When a surface O atom (bonded to H and 2 Hf; donating an H bond to S; 0.4 Å below the adsorbate-free surface's top heavy atom) beside reacted H2S (split into SH (on Hf) and H (on O)) on pristine am-HfO₂ surface (coverage 0.84 per nm²) is calculated with r²SCAN+rVV10 (remark: one small patch, and a learned potential made the glass; other products may be lower), the d(O–H) is 0.97 Å, the O-Hf bond length (min) is 2.16 Å, the d_max(O–Hf) is 2.18 Å and the H-bond distance between its own H and the accepting S atom is 2.64 Å.